DFT-r2SCAN predicts that Ba2TiSnO6 (P4/mmm) (+1% biaxial strain in the (001) plane) has an out-of-plane strain ε<sub>⊥</sub> for the (001) orientation of -0.650 %.

DFT-PBEsol gives Co<sub>2</sub>ZrSi<sub>2</sub> (I4/mmm) (-1.5% biaxial strain in the (001) plane) an out-of-plane strain ε<sub>⊥</sub> for the (001) orientation of 1.112 %.

DFT-PBE gives V<sub>2</sub>Al (P4<sub>2</sub>/mnm) (-2.4% biaxial strain in the (001) plane) an out-of-plane strain ε<sub>⊥</sub> for the (001) orientation of 1.981 %.

DFT-r2SCAN gives Pd<sub>4</sub>Se (P-42<sub>1</sub>c) (+1% biaxial strain in the (001) plane) an out-of-plane strain ε<sub>⊥</sub> for the (001) orientation of -1.325 %.

DFT-PBEsol predicts that Cu<sub>2</sub>GaAlTe<sub>4</sub> (I-4) (+1% biaxial strain in the (001) plane) has an out-of-plane strain ε<sub>⊥</sub> for the (001) orientation of -1.167 %.

DFT-PBE predicts that MoNi4 (I4/m) (+1% biaxial strain in the (001) plane) has an out-of-plane strain ε<sub>⊥</sub> for the (001) orientation of -1.246 %.

PBE+D3(BJ) gives LiInO<sub>2</sub> (P4/nmm) (-0.75% biaxial strain in the (001) plane) an out-of-plane strain ε<sub>⊥</sub> for the (001) orientation of 0.503 %.

DFT-PBEsol gives HfZrNbN3 (I4mm) (-0.8% biaxial strain in the (001) plane) an out-of-plane strain ε<sub>⊥</sub> for the (001) orientation of 0.324 %.

DFT-r2SCAN predicts that rutile-type RuO<sub>2</sub> (-1.2% biaxial strain in the (001) plane) has an out-of-plane strain ε<sub>⊥</sub> for the (001) orientation of 0.869 %.

DFT-PBEsol predicts that KCdSb (P4/nmm) (-2% biaxial strain in the (001) plane) has an out-of-plane strain ε<sub>⊥</sub> for the (001) orientation of 1.581 %.

DFT-PBEsol gives CaGaN (P4/nmm) (-1.6% biaxial strain in the (001) plane) an out-of-plane strain ε<sub>⊥</sub> for the (001) orientation of 0.627 %.

DFT-PBEsol predicts that stannite Cu<sub>2</sub>ZnGeSe<sub>4</sub> (I-42m) (+1.5% biaxial strain in the (001) plane) has an out-of-plane strain ε<sub>⊥</sub> for the (001) orientation of -1.908 %.